1. orthorhombic MgZrPt in No. 62: DFT (r2SCAN) number of 4d electrons per zirconium atom in filled states 3.2, centroid of the occupied Zr 4d PDOS (EF = 0) -2.34 eV, number of 5d electrons per platinum atom in filled states 9.0, centroid of the occupied Pt 5d PDOS (EF = 0) -4.02 eV
2. orthorhombic Au3NbTe2Se2 in No. 35: r2SCAN+rVV10 number of 5d electrons per gold atom in filled states 9.6, gold 5d band centre (filled states only, valence band top at zero) -4.43 eV, number of 4d electrons per niobium atom in filled states 4.2, niobium 4d band centre (filled states only, valence band top at zero) -3.03 eV, number of 5s electrons per tellurium atom in filled states 1.8, tellurium 5s band centre (filled states only, valence band top at zero) -11.69 eV
3. Ti3C2P in P63/mmc: DFT (r2SCAN) number of 3d electrons per titanium atom in filled states 2.8, centroid of the occupied Ti 3d PDOS (EF = 0) -2.99 eV, number of 2p electrons per carbon atom in filled states 3.4, centroid of the occupied C 2p PDOS (EF = 0) -3.27 eV, number of 3p electrons per phosphorus atom in filled states 3.8, centroid of the occupied P 3p PDOS (EF = 0) -3.47 eV
4. orthorhombic ordered Ba0.75Sr0.25SnO3 in No. 47: DFT (r2SCAN) number of 5p electrons per barium atom in filled states 5.9, barium 5p band centre (filled states only, valence band top at zero) -10.32 eV, number of 5s electrons per tin atom in filled states 0.6, tin 5s band centre (filled states only, valence band top at zero) -6.74 eV, number of 5p electrons per tin atom in filled states 0.9, tin 5p band centre (filled states only, valence band top at zero) -3.92 eV
5. orthorhombic TiZnGaAl in No. 47: DFT (r2SCAN) number of 3d electrons per titanium atom in filled states 3.2, centroid of the occupied Ti 3d PDOS (EF = 0) -1.91 eV, number of 3d electrons per zinc atom in filled states 9.9, centroid of the occupied Zn 3d PDOS (EF = 0) -7.90 eV, number of 4s electrons per gallium atom in filled states 1.1, centroid of the occupied Ga 4s PDOS (EF = 0) -7.29 eV
6. cubic PdPtAuZn in No. 216: DFT (r2SCAN) number of 3d electrons per zinc atom in filled states 10, centroid of the occupied Zn 3d PDOS (EF = 0) -7.22 eV
7. monoclinic Au5Ge2Sb2 in No. 12: DFT (r2SCAN) number of 5d electrons per gold atom in filled states 9.6, centroid of the occupied Au 5d PDOS (EF = 0) -4.85 eV, number of 4s electrons per germanium atom in filled states 1.7, centroid of the occupied Ge 4s PDOS (EF = 0) -8.47 eV, number of 4p electrons per germanium atom in filled states 2.7, centroid of the occupied Ge 4p PDOS (EF = 0) -3.75 eV
8. MgPdZn4 in F-43m: DFT (r2SCAN) number of 4d electrons per palladium atom in filled states 9.6, centroid of the occupied Pd 4d PDOS (EF = 0) -3.04 eV, number of 3d electrons per zinc atom in filled states 10, centroid of the occupied Zn 3d PDOS (EF = 0) -7.89 eV
9. monoclinic YbMgF4 in No. 15: DFT (r2SCAN) number of 5d electrons per ytterbium atom in filled states 0.7, centroid of the occupied Yb 5d PDOS (EF = 0) -9.46 eV, number of 4f electrons per ytterbium atom in filled states 13.8, centroid of the occupied Yb 4f PDOS (EF = 0) -0.07 eV, number of 2p electrons per fluorine atom in filled states 5.7, centroid of the occupied F 2p PDOS (EF = 0) -9.01 eV
10. monoclinic Ba2Mg3In2 in No. 12: DFT (r2SCAN) number of 5p electrons per barium atom in filled states 6.0, centroid of the occupied Ba 5p PDOS (EF = 0) -14.13 eV, number of 5s electrons per indium atom in filled states 1.7, centroid of the occupied In 5s PDOS (EF = 0) -5.38 eV, number of 5p electrons per indium atom in filled states 3.5, centroid of the occupied In 5p PDOS (EF = 0) -1.64 eV
11. triclinic Bi3IrO7 in No. 2: DFT (r2SCAN) number of 2p electrons per oxygen atom in filled states 4.9, centroid of the occupied O 2p PDOS (EF = 0) -3.75 eV
12. Cd3ZnCl8 in R-3m: r2SCAN+rVV10 number of 4d electrons per cadmium atom in filled states 10, cadmium 4d band centre (filled states only, valence band top at zero) -6.46 eV, number of 3d electrons per zinc atom in filled states 10, zinc 3d band centre (filled states only, valence band top at zero) -4.83 eV, number of 3p electrons per chlorine atom in filled states 5.6, chlorine 3p band centre (filled states only, valence band top at zero) -1.48 eV
13. monoclinic FeNi6Al3 in No. 11: DFT (r2SCAN) number of 3d electrons per iron atom in filled states 6.6, centroid of the occupied Fe 3d PDOS (EF = 0) -3.61 eV, number of 3d electrons per nickel atom in filled states 8.9, centroid of the occupied Ni 3d PDOS (EF = 0) -2.21 eV, number of 3p electrons per aluminum atom in filled states 2.5, centroid of the occupied Al 3p PDOS (EF = 0) -4.36 eV
14. orthorhombic RhPtAuIn in No. 47: DFT (r2SCAN) number of 4d electrons per rhodium atom in filled states 8.4, centroid of the occupied Rh 4d PDOS (EF = 0) -1.81 eV, number of 5d electrons per platinum atom in filled states 9.1, centroid of the occupied Pt 5d PDOS (EF = 0) -2.83 eV, number of 5d electrons per gold atom in filled states 9.6, centroid of the occupied Au 5d PDOS (EF = 0) -4.57 eV
15. MnNi6As in P4/mmm: DFT (r2SCAN) number of 4p electrons per arsenic atom in filled states 3.8, centroid of the occupied As 4p PDOS (EF = 0) -5.72 eV
16. orthorhombic TiPN3 in No. 38: DFT (r2SCAN) number of 3d electrons per titanium atom in filled states 2.2, titanium 3d band centre (filled states only, valence band top at zero) -3.62 eV, number of 3p electrons per phosphorus atom in filled states 1.3, phosphorus 3p band centre (filled states only, valence band top at zero) -6.46 eV, number of 2p electrons per nitrogen atom in filled states 4.3, nitrogen 2p band centre (filled states only, valence band top at zero) -3.69 eV
17. monoclinic Na2Cu2(P2O7)F2 in No. 15: r2SCAN+U number of 2p electrons per fluorine atom in filled states 5.7, fluorine 2p band centre (filled states only, valence band top at zero) -2.38 eV
18. orthorhombic Ca2IrCuGa in No. 44: DFT (r2SCAN) number of 4p electrons per gallium atom in filled states 2.8, centroid of the occupied Ga 4p PDOS (EF = 0) -2.82 eV
19. TlSn2VBr8 in P-1: r2SCAN+U+rVV10 number of 6s electrons per thallium atom in filled states 2.0, thallium 6s band centre (filled states only, valence band top at zero) -3.88 eV, number of 6p electrons per thallium atom in filled states 0.8, number of 5s electrons per tin atom in filled states 1.9, tin 5s band centre (filled states only, valence band top at zero) -4.93 eV, number of 5p electrons per tin atom in filled states 1.5
20. rhombohedral Sc4MgAgAl2 in No. 166: DFT (r2SCAN) number of 3d electrons per scandium atom in filled states 1.9, centroid of the occupied Sc 3d PDOS (EF = 0) -1.56 eV, number of 4d electrons per silver atom in filled states 9.7, centroid of the occupied Ag 4d PDOS (EF = 0) -5.37 eV, number of 3p electrons per aluminum atom in filled states 3.0, centroid of the occupied Al 3p PDOS (EF = 0) -2.12 eV
21. Tl2PbNiO6 in C2: r2SCAN+U number of 6p electrons per lead atom in filled states 0.9, centroid of the occupied Pb 6p PDOS (EF = 0) -3.91 eV, number of 3d electrons per nickel atom in filled states 8.2, centroid of the occupied Ni 3d PDOS (EF = 0) -2.62 eV, number of 2p electrons per oxygen atom in filled states 4.9, centroid of the occupied O 2p PDOS (EF = 0) -2.56 eV
22. monoclinic La3Pt2Si4 in No. 12: DFT (r2SCAN) number of 5d electrons per lanthanum atom in filled states 2.1, centroid of the occupied La 5d PDOS (EF = 0) -2.47 eV, number of 4f electrons per lanthanum atom in filled states 0.2, centroid of the occupied La 4f PDOS (EF = 0) -1.89 eV, number of 5d electrons per platinum atom in filled states 8.9, centroid of the occupied Pt 5d PDOS (EF = 0) -3.76 eV
23. monoclinic Nb4Fe2In5 in No. 10: DFT (r2SCAN) number of 4d electrons per niobium atom in filled states 4.4, centroid of the occupied Nb 4d PDOS (EF = 0) -2.34 eV, number of 3d electrons per iron atom in filled states 6.7, centroid of the occupied Fe 3d PDOS (EF = 0) -2.44 eV, number of 5s electrons per indium atom in filled states 1.0, centroid of the occupied In 5s PDOS (EF = 0) -6.39 eV
24. CaPtGaSn in C2/m: DFT (r2SCAN) number of 5s electrons per tin atom in filled states 1.5, centroid of the occupied Sn 5s PDOS (EF = 0) -7.72 eV, number of 5p electrons per tin atom in filled states 2.9, centroid of the occupied Sn 5p PDOS (EF = 0) -3.39 eV
25. Yb5Ag3 in I4/mcm: DFT (r2SCAN) number of 5d electrons per ytterbium atom in filled states 1.6, centroid of the occupied Yb 5d PDOS (EF = 0) -1.97 eV, number of 4f electrons per ytterbium atom in filled states 13.8, centroid of the occupied Yb 4f PDOS (EF = 0) -0.32 eV, number of 4d electrons per silver atom in filled states 9.7, centroid of the occupied Ag 4d PDOS (EF = 0) -5.28 eV
26. orthorhombic Sr2Mo2O5N in No. 47: r2SCAN+U number of 4d electrons per molybdenum atom in filled states 3.8, centroid of the occupied Mo 4d PDOS (EF = 0) -4.83 eV, number of 2p electrons per oxygen atom in filled states 5.0, centroid of the occupied O 2p PDOS (EF = 0) -4.84 eV, number of 2p electrons per nitrogen atom in filled states 4.2, centroid of the occupied N 2p PDOS (EF = 0) -3.20 eV
27. rhombohedral CdAt2 in No. 166: r2SCAN+rVV10 number of 4d electrons per cadmium atom in filled states 10, cadmium 4d band centre (filled states only, valence band top at zero) -8.09 eV, number of 6p electrons per astatine atom in filled states 5.5, astatine 6p band centre (filled states only, valence band top at zero) -1.57 eV
28. Ca2NiIn2 in C2/m: DFT (r2SCAN) number of 3d electrons per nickel atom in filled states 9.0, centroid of the occupied Ni 3d PDOS (EF = 0) -1.48 eV, number of 5s electrons per indium atom in filled states 1.5, centroid of the occupied In 5s PDOS (EF = 0) -5.46 eV, number of 5p electrons per indium atom in filled states 2.8, centroid of the occupied In 5p PDOS (EF = 0) -1.91 eV
29. orthorhombic Tb6Ni2Sn in No. 71: DFT (r2SCAN) number of 5d electrons per terbium atom in filled states 2.1, centroid of the occupied Tb 5d PDOS (EF = 0) -1.66 eV, number of 3d electrons per nickel atom in filled states 8.8, centroid of the occupied Ni 3d PDOS (EF = 0) -2.12 eV, number of 5s electrons per tin atom in filled states 1.4, centroid of the occupied Sn 5s PDOS (EF = 0) -7.76 eV
30. monoclinic SnV3O8 in No. 8: r2SCAN+U number of 2p electrons per oxygen atom in filled states 4.9, oxygen 2p band centre (filled states only, valence band top at zero) -4.31 eV
31. tetragonal BaMgAgAs2 in No. 119: DFT (r2SCAN) number of 5p electrons per barium atom in filled states 6.0, centroid of the occupied Ba 5p PDOS (EF = 0) -13.54 eV, number of 4d electrons per silver atom in filled states 9.8, centroid of the occupied Ag 4d PDOS (EF = 0) -4.67 eV, number of 4s electrons per arsenic atom in filled states 1.8, centroid of the occupied As 4s PDOS (EF = 0) -10.47 eV
32. tetragonal ordered LaMg0.5Zn1.5Ga2 in No. 115: DFT (r2SCAN) number of 4s electrons per gallium atom in filled states 1.3, centroid of the occupied Ga 4s PDOS (EF = 0) -6.29 eV, number of 4p electrons per gallium atom in filled states 2.7, centroid of the occupied Ga 4p PDOS (EF = 0) -2.35 eV